DFT results

formula  case  theory  remark  E_seg relative to the same defect in bulk RuAl (negative = bound) [eV]
diffusion of the interstitial F along the Σ3 (111)[1-10] symmetric tilt grain boundary in CsCl-type RuAl  -  r²SCAN  not checked against measurements  -2.39
diffusion of the interstitial O along the coincidence interface of RuAl(110) with Si-terminated 3C-SiC(111)  matched at 13:20 surface cells, rotated by 16.1°, SiC strained by 0.8% and -1.3%  PBEsol  the same calculation in r2SCAN missed its lab check; an idealized interface  -2.41